A neutral Ge antisite on the As site (site 4 of 4) in a sheet of GeAs2 (48-atom cell) was studied in HISS, where its EA equals 4.71 eV.
Within mBJ, potassium sodium iridium chloride (K2NaIrCl6) (space group I4/m, tetragonal) is found to have a computed largest energy gap near the Fermi level of 2.669 eV and a computed HOMO-LUMO gap of 2.669 eV.
CuZnP2O7 (space group C2/c, monoclinic) was studied in B1WC, where its highest spin magnetic moment among all atomic sites equals 0.754 μB.
Within HSE06+D3(BJ), a P-for-S substitution (next to 3 Sn) in ordered SnMoS2.5Se1.5 (space group Cm, monoclinic) (1 in 15) is found to have a computed largest energy gap near the Fermi level of 0.542 eV and a computed HOMO-LUMO gap of 0.000 eV.
A Si-for-As substitution in europium gold arsenide (EuAuAs) (space group P63/mmc, hexagonal) (1 in 8) was studied in r²SCAN, where its density of states N(E) averaged over approximately EF ± 0.4 eV equals 2.418 states/eV per atom, its spin polarisation near the Fermi level equals 97.09 %, its net spin magnetisation per cell equals 55.2 μB and its highest spin magnetic moment among all atomic sites equals 6.878 μB.
Within PBEsol, a Ti-for-Fe substitution (next to 2 Fe and 6 Si) in iron silicide (Fe2Si) (space group P-3m1, trigonal) (1 in 24) is found to have a unit-cell parameter a of 3.911 Å, a lattice parameter c of 4.804 Å, an average of the 8 shortest interatomic distances from the doping site of 2.518 Å and a change in cell volume per atom of 2.052 %.
A Sc-for-Ni substitution in ilmenite-type NiTiO3 (25% Sc) was studied in r²SCAN (remark: not the ground state), where its unit-cell parameter a equals 5.054 Å, its lattice parameter c equals 13.93 Å, its average of the 6 shortest interatomic distances from the doping site equals 2.108 Å and its change in cell volume per atom equals 2.685 %.
Within r²SCAN, rock-salt HgS is found to have a density of states N(E) averaged over approximately EF ± 0.4 eV of 0.387 states/eV per atom.
Within WC, yttrium ruthenium oxide (Y15RuO24) (space group R-3, rhombohedral) is found to have a highest spin magnetic moment among all atomic sites of 0.732 μB.
Within r²SCAN, MgTa2Se3S (space group Pmn21, orthorhombic) is found to have a mean separation ⟨d⟩ between selenium and its 4 closest neighbors of 2.629 Å.
Mg substituting for In (site 1 of 2) in Sc12In3Sn (space group P4/mmm) (1 in 6) was studied in PBEsol, where its density of states N(E) averaged over approximately EF ± 0.4 eV equals 1.464 states/eV per atom.
lanthanum indium tin germanide (La4InSnGe4) (space group P4/m, tetragonal) was studied in BEEF-vdW, where its mean atomic volume equals 27.0 Å³/atom.
Within v2-sregTM, a Ga-for-Si substitution (next to 2 Ge and 2 Si) in Sn5Ge3Si4 (space group Pm, monoclinic) (1 in 8) is found to have a density of states N(E) averaged over approximately EF ± 0.4 eV of 0.139 states/eV per atom.
Within PET-MAD-S 1.6+D3(BJ) (machine-learned potential), a neutral Mg vacancy in ordered MgS0.5Te0.5 (space group I-42d, tetragonal) (32-atom cell, from the pure elements) is found to have an E_f of 4.27 eV.
Within HSE06, manganese chloride (MnCl4) (space group C2/c, monoclinic) is found to have a computed largest energy gap near the Fermi level of 1.703 eV, a computed HOMO-LUMO gap of 1.703 eV and a highest spin magnetic moment among all atomic sites of 3.102 μB.
A neutral S vacancy (site 1 of 4) in Ti3S4Se2 (space group P3m1, trigonal) (36-atom cell) was studied in HLE17, where its density of states N(E) averaged over approximately EF ± 0.4 eV equals 0.504 states/eV per atom.